Calculated properties

## a-InGaZnO4 (low density, 5.53 g/cc), O atom (bonded to 4 In; 3.05 Å from the defect) at an O vacancy holding one H (charge -1; as H on metal; the missing O was bonded to 2 In, 1 Ga and 1 Zn; nearest metals Zn at 1.9 Å, Ga at 2.0 Å, In at 2.6 Å, In at 2.8 Å and Ga at 3.2 Å)
LAK on r2SCAN geometries results
remark: such values missed their lab check; a learned potential made the glass; metals trap two of the electrons, and in HSE06 such forms are almost never as stable as charge +1
C_Q(¹⁷O): 1.83 MHz